First-principles data

Task: estimate the SevenNet-0 (machine-learned potential) result for Y3NiIn3Sn2 [P-62m].
Answer: volume 24.3 Å³/atom

Q: What does rev-vdW-DF2 give for rhombohedral BiSbSeTe₂ [R3̄m]?
A: The volume is 31.8 Å³/atom.